When non-polar orthorhombic (Pbcn) HfO2 (clamped to the polar phase's (111) plane at +3% biaxial strain, in its own lowest orientation) is calculated with DFT-LDA (remark: not checked against measurements), the energy relative to the polar orthorhombic Pca2_1 film is 74.6 meV per formula unit.